DFT results

BiAuHfTe4 in Cm by r2SCAN+rVV10 -> ΔHf -0.46 eV/atom
Sc2MnCo3 in P63/mmc by r2SCAN+rVV10 -> ΔHf -0.26 eV/atom
GaZr3N5 in Cmcm by DFT (r2SCAN) -> ΔHf -1.40 eV/atom
TiV2S7 in P2_1/m, #11 by r2SCAN+rVV10 -> ΔHf -1.08 eV/atom